Simulation summary

Calculations on tetragonal ZrRh4Ir (space group #123) with DFT (r2SCAN) yield a ρ of 13.00 g/cc, a formation energy with respect to competing phases of 26 meV/atom, a cohesion energy of 6.25 eV per atom and a N(EF) of 0.74 per eV per atom.
With DFT (r2SCAN), we obtain for monoclinic TaW2Ge (space group #12) a ρ of 15.81 g/cc, a formation energy with respect to competing phases of 49 meV/atom, a cohesion energy of 7.06 eV per atom and a N(EF) of 0.30 per eV per atom.
With r²SCAN+rVV10, we obtain for YCu5S4 (space group P-31m) a ρ of 5.35 g/cc, a formation energy with respect to competing phases of 30 meV/atom and a cohesion energy of 4.49 eV per atom.
Calculations on Fe3N3H2 (space group P1) with DFT (r2SCAN) yield a ρ of 4.33 g/cc and a cohesion energy of 4.19 eV per atom.
With r²SCAN+rVV10, we obtain for triclinic CoGeS4 (space group #1) (spin-unpolarized) a ρ of 3.95 g/cc, a cohesion energy of 3.93 eV per atom and a N(EF) of 0.395 per eV per atom.
With DFT (r2SCAN), we obtain for rhombohedral LiRuO3 (space group #161) a ρ of 5.39 g/cc, a formation energy with respect to competing phases of 12 meV/atom and a cohesion energy of 4.75 eV per atom.
With r²SCAN+rVV10, we obtain for Sb2SiS5 (space group Cc) a ρ of 3.22 g/cc, a formation energy with respect to competing phases of 101 meV/atom and a cohesion energy of 3.60 eV per atom.
Calculations on monoclinic LaAg5In2 (space group #8) with DFT (r2SCAN) yield a ρ of 8.85 g/cc, a formation energy with respect to competing phases of 14 meV/atom, a cohesion energy of 3.13 eV per atom and a N(EF) of 0.43 per eV per atom.
With DFT (r2SCAN), we obtain for tetragonal AgCd2(PO4)2 (space group #108) a ρ of 3.96 g/cc, a formation energy with respect to competing phases of 79 meV/atom and a cohesion energy of 4.41 eV per atom.
With r²SCAN+U, we obtain for triclinic HoCdMnScO6 (space group #2) a ρ of 7.00 g/cc and a formation energy with respect to competing phases of 42 meV/atom.
With r²SCAN+rVV10, we obtain for monoclinic Sr2C3 (space group #12) a ρ of 4.08 g/cc, a formation energy with respect to competing phases of -68 meV/atom and a cohesion energy of 5.60 eV per atom.
Calculations on monoclinic MoMn5C3 (space group #8) with DFT (r2SCAN) yield a ρ of 7.01 g/cc, a formation energy with respect to competing phases of 63 meV/atom, a cohesion energy of 4.99 eV per atom and a N(EF) of 0.55 per eV per atom.
With r²SCAN+rVV10, we obtain for orthorhombic AgSe2 (space group #58) (spin-unpolarized) a ρ of 6.38 g/cc, a cohesion energy of 2.94 eV per atom and a N(EF) of 0.434 per eV per atom.
With r²SCAN+U+rVV10, we obtain for orthorhombic BiTiO3 (space group #46) a ρ of 7.51 g/cc, a formation energy with respect to competing phases of 66 meV/atom and a N(EF) of 0.06 per eV per atom.
Calculations on trigonal Tl2MoSe4 (space group #157) with DFT (r2SCAN) yield a ρ of 6.47 g/cc, a formation energy with respect to competing phases of 189 meV/atom and a cohesion energy of 3.19 eV per atom.
With DFT (r2SCAN), we obtain for monoclinic MgAl3GeN5 (space group #4) a ρ of 3.77 g/cc, a formation energy with respect to competing phases of 15 meV/atom and a cohesion energy of 5.29 eV per atom.